We ran PBEsol ΔSCF on r²SCAN geometries on interstitial K next to Ga incorporated on the Si sublattice in alpha-quartz silicon dioxide (space group P3_221, trigonal) (charge 0, atom: K with 8 O at 2.38 to 3.09 Å, 1 Ga at 2.98 Å and 1 Si at 2.98 Å, part of the defect) (remark: such values missed their lab check, which had only other elements) and found that its core-level K 2p binding-energy shift (relative to interstitial K at charge +1) is -1.06 eV.